First-principles data

[rev-vdW-DF2] Si-terminated HfSi(210) (lattice constants b < c < a) with adsorbed SiHN(CH3)2 (remark: this method missed its lab check): formation energy (against CH4(g), NH3(g), SiH4(g) and H2(g)) = 0.12 eV
[r²SCAN+rVV10//rev-vdW-DF2] CH3C(CH)O_ads on rhodium (111) (remark: the same calculation in rev-vdW-DF2 missed its lab check; the slab's lower magnetic state isn't used): formation energy (against CH4(g), H2O(g) and H2(g)) = 2.62 eV
[HSE06] a-HfO2/a-InGaZnO4 interface with a nearby oxygen vacancy, with the Fermi level at the a-InGaZnO4 VBM and O2 molecules as reference state, 2.0 Å into a-InGaZnO4 from interface 2, bonds to 2 gallium, 1 indium and 1 zinc (remark: one site in one model; a nearby site is lower; a lower state of another sort isn't counted; not converged with the cell's size; a lower structure may be missing; not checked against measurements): formation energy (charge +2) = -1.89 eV
[RPBE//rev-vdW-DF2] IrF adsorbed on Ir(211) precovered with 11.0 O per nm², 1.09 nm² cell (remark: the same calculation in rev-vdW-DF2 missed its lab check on clean surfaces; the layer rearranges into a higher form than its reference, and a lower one may exist; the search may have missed a lower arrangement of the layer): formation energy (against Ir(s), HF(g) and H2(g)) = 1.69 eV, change in adsorption energy from the clean surface (positive if weaker) = 1.85 eV
[RPBE//rev-vdW-DF2] Si2 adsorbed on Al/Sc-terminated Al3Sc(111) (remark: the same calculation in rev-vdW-DF2 missed its lab check): formation energy (against SiH4(g) and H2(g)) = 0.29 eV
[RPBE//rev-vdW-DF2] Mo/N-terminated β-Mo2N(001) with adsorbed MoNCl4 (remark: the same calculation in rev-vdW-DF2 missed its lab check; some starts fell apart, so it may be short-lived): formation energy (against Mo(s), HCl(g), NH3(g) and H2(g)) = -3.98 eV
[r²SCAN+rVV10//rev-vdW-DF2] adsorbed Ru(c-CH2CHCHCHCHCH)(C6H6) on Ru(0001) (remark: the same calculation in rev-vdW-DF2 missed its lab check): formation energy (against Ru(s), CH4(g) and H2(g)) = 11.15 eV
[HISS] F on O's site in amorphous In-Ga-Zn oxide (In:Ga:Zn = 4:2:3), at an O site originally bonded to In at 2.09 Å, In at 2.19 Å, In at 2.24 Å, In at 2.28 Å, Fermi level at the conduction band minimum, against ½F2 and ½O2 (remark: a learned potential made the glass; not checked against measurements; one site in one model): formation energy (charge +1) = -1.25 eV, formation energy (charge -1) = -0.59 eV
[optB88-vdW//rev-vdW-DF2] SiH3SiH2 on Si-terminated CoSi2(111) with 5.4 preadsorbed SiCl per nm², 1.12 nm² of surface per periodic cell (remark: the same calculation in rev-vdW-DF2 missed its lab check on clean surfaces): formation energy (against SiH4(g) and H2(g)) = -0.80 eV
[DD-PBE0] O interstitial in amorphous Ga2O3, at a site where it rests at charge 0 as a peroxide ion, with O bonded to Ga at 1.93 Å, Ga at 1.95 Å, and O bonded to Ga at 1.93 Å, Fermi level at the conduction band minimum, against ½O2 (remark: a learned potential made the glass; not checked against measurements, and a related check on crystals missed; a single hole may be bound too weakly; one site in one model): formation energy (charge -1) = -0.53 eV
[HSE06] interstitial H near the interface of GeO2 on Ge(001), 6.3 Å into the Ge from interface 1, bonded to 2 Ge at charge +1, bonded to 1 Ge at charge -1, Fermi level at the VBM of Ge, against H2 molecules (remark: one site in one model; not checked against measurements): formation energy (charge +1) = 1.27 eV, formation energy (charge 0) = 1.79 eV
[RPBE//rev-vdW-DF2] Al(CH3)3Cl_ads on copper (111) (remark: the same calculation in rev-vdW-DF2 missed its lab check): formation energy (against Al(s), CH4(g), HCl(g) and H2(g)) = 1.66 eV